Calculations on CuRu₃Ca₂Ge₄ (space group P-4m2, no. 115) with r2SCAN meta-GGA yield an elastic constant (C11) of 167 GPa, an elastic constant (C12) of 56.4 GPa, an elastic constant (C13) of 80.3 GPa, an elastic constant (C33) of 151 GPa, an elastic constant (C44) of 51.0 GPa and an elastic constant (C66) of 48.7 GPa. With r2SCAN meta-GGA, we obtain for Al₅Ta₃ (space group Cmmm, no. 65) a reflectance (450 nm) of 48 %, a reflectance (550 nm) of 53 %, a reflectance (633 nm) of 55 % and a reflectance (650 nm) of 56 %. Calculations on L12 AuPd₃ with r2SCAN meta-GGA yield a volume of 15.6 Å³/atom. With r2SCAN meta-GGA, we obtain for WFe4Al5 (space group P4/mmm) (remark: metallic, and in good metals electrons carry most of the heat) a bulk over shear modulus of 2.08, a longitudinal sound speed of 6.04 km/s, a transverse sound speed of 3.27 km/s, a mean sound speed of 3.65 km/s, a Debye temperature of 459 K and a minimum lattice thermal conductivity of 1.2 W/(m K). With r2SCAN meta-GGA, we obtain for Sc6WTe2 (space group P-62m) a mean interband ε2 from 800 to 2500 nm of 30. Calculations on Ag3Au4Al (space group P4/mmm) with r2SCAN meta-GGA yield a colour CIELAB (L*) of 93, a colour CIELAB (a*) of -4, a colour CIELAB (b*) of 10 and a colour CIELAB (C*) of 11. With r²SCAN+rVV10, we obtain for C₁₂H₈S₄ (space group P-1, no. 2) an electrons per atom (filled shells, C 2p) of 3.1, an electrons per atom (filled shells, H 1s) of 0.7, a band centre from the valence band top (filled shells, H 1s) of -5.82 eV, an electrons per atom (filled shells, S 3p) of 4.1 and a band centre from the valence band top (filled shells, S 3p) of -2.86 eV. Calculations on AlCrTa₆ (space group Pm-3, no. 200) with r2SCAN meta-GGA yield a shear modulus of 92.0 GPa, a Young's modulus of 237 GPa, a Poisson ratio of 0.29, a density of 14.1 g/cm³, a hydrostatic bulk modulus of 186 GPa and a universal anisotropy index of 0.15. With r2SCAN meta-GGA, we obtain for FeAs₄ (space group C2/c, no. 15) a nearest neighbours (Fe–As) of 2.32 Å. Calculations on IrSr₄Ba (space group C2/m, no. 12) with r2SCAN meta-GGA yield a net spin moment (with spin-orbit coupling) of 0.62 μB per formula unit. With r2SCAN meta-GGA, we obtain for Cd₂Pd₃Na₃ (space group P-62m, no. 189) a permittivity at 633 nm (ε1) of -6.8 and a permittivity at 633 nm (ε2) of 12. With HSE06 hybrid DFT, we obtain for C11H12N4 (space group P-1) a calculated least direct gap of 2.98 eV and a calculated band gap with spin-orbit coupling of 2.97 eV. Calculations on Os₂K₄OCl₁₀ (space group I4/mmm, no. 139) with r²SCAN+rVV10 yield a nearest neighbours (Os–O) of 1.80 Å, a nearest neighbours (Os–Cl) of 2.33 Å and a nearest neighbours (K–Cl) of 3.16 Å. With r²SCAN+rVV10, we obtain for CuAu-ordered copper aluminum diselenide (space group P-4m2, no. 115) an electron mass (in the ab plane) of 0.20 m_e and an electron mass (along c) of 0.32 m_e. Calculations on Rh₄YSr (space group F-43m, no. 216) with r2SCAN meta-GGA yield an interband ε2 (3 eV) of 15 and an interband ε2 (5 eV) of 6.2. Calculations on Pd₂Ni₂Ti₂HfAs₄ (space group Pm, no. 6) with r2SCAN meta-GGA yield a nearest neighbours (Ni–As) of 2.31 Å, a nearest neighbours (Pd–As) of 2.50 Å, a nearest neighbours (Ti–As) of 2.55 Å and a nearest neighbours (Hf–As) of 2.72 Å.